{"compound": "L12 Pt₃In", "system": "r2SCAN-optimized geometry", "method": "HSE06 + Boltzmann transport with a constant mean free path", "remark": "not checked against measurements", "transverse orbital magnetoresistance Δρ/ρ (averaged over three axes, with field times mean free path at 100 T nm) [%]": 0.74, "transverse orbital magnetoresistance Δρ/ρ (averaged over three axes, with field times mean free path at 1000 T nm) [%]": 31, "longitudinal orbital magnetoresistance Δρ/ρ (averaged over three axes, with field times mean free path at 100 T nm) [%]": 0.48, "longitudinal orbital magnetoresistance Δρ/ρ (averaged over three axes, with field times mean free path at 1000 T nm) [%]": 21}
{"compound": "substitutional P on Ni sites at the Σ3 (112)[11̄0] STGB in CsCl-structured NiAl", "system": "areal solute density 4.98 atoms/nm²", "method": "r2SCAN", "remark": "the solute changed the boundary's structure", "shortest P-Ni distance [Å]": 2.19, "shortest P-Al distance [Å]": 2.43, "Bader charge of the P solute [e]": -1.70, "expansion normal to the boundary, relative to the clean one [Å]": 0.28}
{"compound": "Ca + Ca system (two neutral atoms in free space)", "system": "spin treatment: unrestricted, state: lowest found", "method": "scalar-relativistic r²SCAN", "expectation value of S² (1.8 Å apart)": 2.02, "expectation value of S² (2 Å apart)": 2.05, "expectation value of S² (2.2 Å apart)": 2.09, "expectation value of S² (2.4 Å apart)": 2.13, "expectation value of S² (2.6 Å apart)": 2.15, "expectation value of S² (2.8 Å apart)": 1.15}
{"compound": "W-terminated WC-type WC(0001) / hcp Ru(0001) junction", "system": "stack given from the bottom upwards, 13:16 matched surface cells, coherency strain up to 1.5%, azimuthal misorientation 14° between successive crystals' close-packed rows", "method": "LAK + Landauer transport", "remark": "the same calculation in r2SCAN missed its lab check on sharp joins of pure metals; an idealized interface; sensitive to the cell, as the crystal has few channels", "specific resistance [fΩ m²]": 6.25, "mean electron reflection probability (incident from the lower WC) [%]": 37.0, "mean electron reflection probability (incident from the upper Ru) [%]": 93.9, "Landauer conductance per area [×10¹⁵ S/m²]": 0.1048}
{"compound": "diamond cubic Si", "space_group": "Fd-3m", "system": "Al on Si's site next to In on Si's site, charge -1, spin 1/2, about C3v symmetry, nucleus: Si with 4 Si at 2.35 to 2.36 Å, 7.92 Å from the atom with the most spin, mean of 3 alike", "method": "PBEsol on HSE06 geometries", "net spin on the atom (in its Voronoi cell) [electrons]": 0.014}
{"compound": "the gas-phase dissociative ionization e⁻ + acac → CH3CCHC(O)CH3⁺ + O + 2 e⁻", "system": "parent molecule: the neutral radical of the acetylacetonato ligand", "method": "PBE0-D3(BJ)//ωB97X-D3(BJ)", "remark": "not checked against measurements", "thermochemical threshold energy at 0 K [eV]": 12.93}
{"compound": "Cl at the Σ7 symmetric tilt GB with (321) boundary plane and [1̄11] rotation axis in fcc Ir", "system": "one segregated atom for every 0.83 nm² of boundary", "method": "PBEsol", "remark": "only its sign in r2SCAN was checked against measurements", "Rice-Wang change in the work of separation per solute atom (negative if embrittling) (solute at its most stable site on either fracture surface) [eV]": -4.49}
{"compound": "clean GaN(10-10)", "system": "band of the antisymmetric Ga-N stretch of NH bonded to three Ga (mixed with the skeletal bend at NH bonded to three Ga; 2 modes per cell) at the reacting site after the step H2O(g) → OH* + H* (at two bonded surface atoms (bare Ga and bare N)), 1.3 nm² supercell", "method": "r²SCAN+rVV10", "remark": "the product may have lower forms; less sure, as it couples to atoms that were held", "share of the named motion in the band [%]": 63}